Simulation summary

When a S-for-P substitution in zinc blende GaP (F-43m) (1-in-16 replacement) is calculated with BLYP (remark: doubtful: it includes the strain energy of another functional's geometry), the substitution energy is 0.72 eV.
We ran r²SCAN+D3(BJ) on a F-for-O substitution (next to 1 Ga) in monoclinic GaInSc2O6 (Cm) (1-in-18 replacement) (remark: doubtful: this method may have relaxed the cell to another structure than the given one) and found that its substitution energy is 1.05 eV.
When a Sc-for-Mo substitution (site 2 of 3) in orthorhombic Mo3WS8 (Pmm2) (1-in-6 replacement) is calculated with PBE+D3(BJ), the substitution energy is 0.70 eV.
When a P-for-C substitution (site 3 of 10) in monoclinic TiSiC2 (Cm) (1-in-20 replacement) is calculated with PBE, the substitution energy is 1.30 eV.
When a W-for-Nb substitution in A15 Nb3Ge (1-in-24 replacement) is calculated with MACE-MPA-0 (machine-learned potential), the substitution energy is 0.35 eV.
We ran optB88-vdW on a S-for-O substitution (site 1 of 9) in rhombohedral alite (Ca3SiO5) (1-in-15 replacement) (remark: doubtful: it includes the strain energy of another functional's geometry) and found that its substitution energy is 3.45 eV.
We ran PET-OMat-S (machine-learned potential) on S substituting for Se in 1T-PtSe2 (P-3m1) (1 in 18) (remark: doubtful: it includes the strain energy of another functional's geometry) and found that its substitution energy is 0.11 eV.
When an O-for-N substitution in tetragonal MoTaN (P4/nmm) (1-in-8 replacement) is calculated with LDA (remark: doubtful: it includes the strain energy of another functional's geometry), the substitution energy is -0.53 eV.
We ran LDA on Li substituting for Sn in α-SnO (P4/nmm) (1 in 16) (remark: doubtful: it includes the strain energy of another functional's geometry) and found that its substitution energy is -1.04 eV.
We ran PBE on a Li-for-Mg substitution in trigonal Mg2SrAs2 (P-3m1) (-3% biaxial strain in the (0001) plane (indexed on the ordered cell), 1 in 12) (remark: doubtful) and found that its substitution energy is 0.68 eV.
When an Al-for-Sn substitution (next to 3 Si and 1 Sn) in triclinic Sn2Ge3Si3 (P1) (1-in-8 replacement) is calculated with r²SCAN+rVV10, the substitution energy is 0.20 eV.
We ran PBE on a Cl-for-S substitution (site 2 of 3) in hexagonal alpha-Al2S3 (1-in-18 replacement) and found that its substitution energy is 1.31 eV.
We ran PBE on a Ge-for-Al substitution in triclinic AlInCu2O4 (P-1) (1-in-4 replacement) and found that its substitution energy is 4.52 eV.
We ran LDA on In substituting for Pd in PdNiSi2 (P21/m) (1 in 8) (remark: doubtful: it includes the strain energy of another functional's geometry) and found that its substitution energy is 3.01 eV.
When Se substituting for As (site 2 of 7) in In6Ga2PAs7 (Pm) (1 in 14) is calculated with PET-OMat-S (machine-learned potential), the substitution energy is -0.49 eV.
We ran LDA on a Hg-for-Al substitution (site 1 of 2) in triclinic Al2GaSc3N6 (P1) (1-in-4 replacement) (remark: doubtful: it includes the strain energy of another functional's geometry) and found that its substitution energy is 6.24 eV.
We ran PBEsol+D3(BJ) on a C-for-N substitution (site 3 of 4) in monoclinic Ge2SiN4 (P21/m) (1-in-16 replacement) (remark: doubtful: it includes the strain energy of another functional's geometry) and found that its substitution energy is 3.58 eV.
When Al substituting for Sn in Cu2ZnSnS4 (I-42m) (1 in 4) is calculated with PET-OMAD-S (machine-learned potential), the substitution energy is -1.67 eV.
We ran r²SCAN on a C-for-As substitution (site 8 of 8) in monoclinic Sc3B5As8 (Pm) (1-in-16 replacement) (remark: doubtful: it includes the strain energy of another functional's geometry) and found that its substitution energy is 1.99 eV.
When a Pb-for-In substitution (site 1 of 2) in trigonal GaIn2Sb3 (P3m1) (1-in-8 replacement) is calculated with PBE (remark: doubtful: it includes the strain energy of another functional's geometry), the substitution energy is 0.75 eV.
When an In-for-Ge substitution in hexagonal Ni2Ge (P63/mmc) (1-in-12 replacement) is calculated with SevenNet-0 (machine-learned potential), the substitution energy is 0.63 eV.
We ran PBE+D3(BJ) on a Bi-for-Te substitution in trigonal Mo2S3Te (P3m1) (1-in-4 replacement) and found that its substitution energy is 1.17 eV.
When a Sb-for-P substitution (site 2 of 3) in monoclinic Mo4NbTaP6 (Cm) (1-in-12 replacement) is calculated with PET-OMAD-S (machine-learned potential), the substitution energy is 2.51 eV.
We ran PET-OMat-S (machine-learned potential) on a Ni-for-Cu substitution in gamma-CuBr (F-43m) (1-in-16 replacement) and found that its substitution energy is 0.88 eV.